Simulation summary

SnPbS4 (tin lead sulfide) in P3m1 / HSE06 / computed minimum direct band gap: 1.466 eV
CdZn5S5Se in P3m1 / revPBE+D3(BJ) / computed band gap: 1.42 eV
δ-Ni5Ga3, -2% [001] uniaxial strain / PBEsol / density of states within about 0.2 eV of the Fermi energy: 0.435 states/eV per atom / E(ε) − E(0): 2.021 meV/atom / σ (uniaxial, tension positive): -2.937 GPa
NbSiC2 in R3m / MACE-MPA-0 (machine-learned potential) / C44: 62.43 GPa / Poisson's ratio (Hill): 0.312 / longitudinal sound velocity vl (polycrystalline): 7.242 km/s / polycrystalline transverse sound velocity: 3.788 km/s / Debye temperature (elastic): 540.1 K